[r2SCAN meta-GGA] Ba3Au2Al9 [Immm], 197Au Mössbauer spectrum: quadrupole splitting (QS) at the Au site = 1.80 mm/s, Au-site Vzz = 16.8 ×10²¹ V/m², EFG asymmetry parameter η at the Au site = 0.26
[r2SCAN meta-GGA] tetragonal intermetallic Ni3AuGa2 [P4/mmm, #123], 197Au Mössbauer spectrum: quadrupole splitting (QS) at the Au site = 0.19 mm/s, Au-site Vzz = 1.79 ×10²¹ V/m², EFG asymmetry parameter η at the Au site = 0.00